Simulation summary

SiSe2 in P4_2/mnm, tetragonal | PET-OMat-S+D3(BJ) (machine-learned potential) | energy relative to the P6222 phase: -2.72 meV/atom
NaEuHfWO6 in F-43m, cubic | SevenNet-0 (machine-learned potential) | mean atomic volume: 13 Å³/atom
K2TaCl6 in Fm-3m | WC | computed Eg: 0.0 eV
MgCdSnGeO6 in R3, rhombohedral | DFT-r2SCAN | mean atomic volume: 11 Å³/atom